First-principles data

Calculations on MoAs (space group P-6m2) with r2SCAN yield an Im ε_inter at ħω = 0.5 eV of 4.2, an Im ε_inter at ħω = 0.75 eV of 9.7, an Im ε_inter at ħω = 1 eV of 9.7, an Im ε_inter at ħω = 1.25 eV of 10, an Im ε_inter at ħω = 1.5 eV of 13 and an Im ε_inter at ħω = 2 eV of 16.
With r2SCAN+rVV10, we obtain for Rh2Se (space group Cmcm) an Im ε_inter at ħω = 0.5 eV of 56, an Im ε_inter at ħω = 0.75 eV of 52, an Im ε_inter at ħω = 1 eV of 31, an Im ε_inter at ħω = 1.25 eV of 29, an Im ε_inter at ħω = 1.5 eV of 33 and an Im ε_inter at ħω = 2 eV of 24.
With r2SCAN, we obtain for orthorhombic Au2YSi (space group Cmcm) an Im ε_inter at ħω = 3 eV of 15 and an Im ε_inter at ħω = 5 eV of 6.9.
With r2SCAN, we obtain for rhombohedral Au2Pd15La2 (space group R-3m) an Im ε_inter at ħω = 3 eV of 14 and an Im ε_inter at ħω = 5 eV of 5.9.
With r2SCAN, we obtain for orthorhombic Al4La (space group Imma) an Im ε_inter at ħω = 3 eV of 14 and an Im ε_inter at ħω = 5 eV of 7.7.
With r2SCAN, we obtain for orthorhombic RhTmGe (space group Pnma) an Im ε_inter at ħω = 3 eV of 12 and an Im ε_inter at ħω = 5 eV of 7.9.
With r2SCAN, we obtain for monoclinic Cr2W5V5 (space group C2/m) an Im ε_inter at ħω = 0.5 eV of 104, an Im ε_inter at ħω = 0.75 eV of 51, an Im ε_inter at ħω = 1 eV of 38, an Im ε_inter at ħω = 1.25 eV of 33, an Im ε_inter at ħω = 1.5 eV of 30 and an Im ε_inter at ħω = 2 eV of 27.
With r2SCAN, we obtain for tetragonal Al2ScGe (space group I4/mmm) an Im ε_inter at ħω = 3 eV of 21 and an Im ε_inter at ħω = 5 eV of 9.8.
Calculations on cubic PtNiTiMg (space group F-43m) with r2SCAN yield an Im ε_inter at ħω = 0.5 eV of 159, an Im ε_inter at ħω = 0.75 eV of 97, an Im ε_inter at ħω = 1 eV of 35, an Im ε_inter at ħω = 1.25 eV of 23, an Im ε_inter at ħω = 1.5 eV of 21 and an Im ε_inter at ħω = 2 eV of 19.
Calculations on hexagonal Sn2Cu4Hf3 (space group P-62m) with r2SCAN yield an Im ε_inter at ħω = 3 eV of 14 and an Im ε_inter at ħω = 5 eV of 10.
With r2SCAN, we obtain for HfNiCu (space group Cmcm) an Im ε_inter at ħω = 3 eV of 12 and an Im ε_inter at ħω = 5 eV of 7.6.
Calculations on Ni3Te2 (space group Ibam) with r2SCAN yield an Im ε_inter at ħω = 3 eV of 10 and an Im ε_inter at ħω = 5 eV of 7.8.
With r2SCAN, we obtain for tetragonal Cu2SrBa2 (space group P4/mbm) an Im ε_inter at ħω = 3 eV of 5.8 and an Im ε_inter at ħω = 5 eV of 2.7.
With r2SCAN, we obtain for trigonal In2Cu3NiHf2 (space group P3m1) an Im ε_inter at ħω = 0.5 eV of 46, an Im ε_inter at ħω = 0.75 eV of 34, an Im ε_inter at ħω = 1 eV of 26, an Im ε_inter at ħω = 1.25 eV of 21, an Im ε_inter at ħω = 1.5 eV of 17 and an Im ε_inter at ħω = 2 eV of 21.
Calculations on hexagonal ZnAu2 (space group P63/mmc) with r2SCAN yield an Im ε_inter at ħω = 3 eV of 7.7 and an Im ε_inter at ħω = 5 eV of 4.0.
Calculations on monoclinic CuSr2AsN (space group P21/m) with r2SCAN yield an Im ε_inter at ħω = 3 eV of 5.3 and an Im ε_inter at ħω = 5 eV of 5.5.
Calculations on tetragonal ZnRhSr (space group P4/nmm) with r2SCAN yield an Im ε_inter at ħω = 3 eV of 8.4 and an Im ε_inter at ħω = 5 eV of 3.9.
With r2SCAN, we obtain for tetragonal ZnAg2 (space group I4/mmm) an Im ε_inter at ħω = 0.5 eV of 26, an Im ε_inter at ħω = 0.75 eV of 21, an Im ε_inter at ħω = 1 eV of 9.9, an Im ε_inter at ħω = 1.25 eV of 7.8, an Im ε_inter at ħω = 1.5 eV of 3.2 and an Im ε_inter at ħω = 2 eV of 1.6.
Calculations on Ca2Ru2SnSi (space group P4mm) with r2SCAN yield an Im ε_inter at ħω = 0.5 eV of 8.2, an Im ε_inter at ħω = 0.75 eV of 22, an Im ε_inter at ħω = 1 eV of 37, an Im ε_inter at ħω = 1.25 eV of 16, an Im ε_inter at ħω = 1.5 eV of 18 and an Im ε_inter at ħω = 2 eV of 15.
Calculations on CuCoCr4S8 (space group F-43m) with r2SCAN yield an Im ε_inter at ħω = 0.5 eV of 23, an Im ε_inter at ħω = 0.75 eV of 3.3, an Im ε_inter at ħω = 1 eV of 7.8, an Im ε_inter at ħω = 1.25 eV of 7.5, an Im ε_inter at ħω = 1.5 eV of 5.6 and an Im ε_inter at ħω = 2 eV of 3.2.
With r2SCAN, we obtain for cubic CuPdSc2 (space group Fm-3m) an Im ε_inter at ħω = 3 eV of 6.0 and an Im ε_inter at ħω = 5 eV of 9.9.
With r2SCAN, we obtain for La2Ru2Sn (space group C2/c) an Im ε_inter at ħω = 3 eV of 17 and an Im ε_inter at ħω = 5 eV of 8.2.
Calculations on tetragonal CdNi2Nd2 (space group P4/mbm) with r2SCAN yield an Im ε_inter at ħω = 0.5 eV of 96, an Im ε_inter at ħω = 0.75 eV of 59, an Im ε_inter at ħω = 1 eV of 45, an Im ε_inter at ħω = 1.25 eV of 30, an Im ε_inter at ħω = 1.5 eV of 27 and an Im ε_inter at ħω = 2 eV of 21.
Calculations on hexagonal PtCo4V (space group P6/mmm) with r2SCAN yield an Im ε_inter at ħω = 0.5 eV of 74, an Im ε_inter at ħω = 0.75 eV of 46, an Im ε_inter at ħω = 1 eV of 36, an Im ε_inter at ħω = 1.25 eV of 32, an Im ε_inter at ħω = 1.5 eV of 36 and an Im ε_inter at ħω = 2 eV of 30.